DFT results

formula; space group; theory; bulk modulus [GPa]
HfCoGa₅; P4/mmm, #123; r2SCAN+rVV10; 126
HfTaRe; P4/nmm; DFT-r2SCAN; 195